[HSE06] O vacancy with Mg in place of Hf beside it near the interface of amorphous HfO2 on amorphous SiO2, 1.2 Å into the a-HfO2 from interface 1 (remark: one site in one model; a metastable level; the glass itself may hold the carrier; a nearby site is lower; a lower state of another sort isn't counted; this method missed its lab check): transition level above valence band of amorphous HfO2 (0/-1) = 5.26 eV
[TASK] O vacancy with added N near the amorphous HfO2/amorphous Al2O3 interface, 0.1 Å into the a-Al2O3 from interface 1 (remark: one site in one model; a metastable level in HSE06; the glass itself may hold the carrier; includes a wider rearrangement of the stack; the same calculation in HSE06 missed its lab check): transition level above valence band of amorphous HfO2 (+3/+2) = 0.60 eV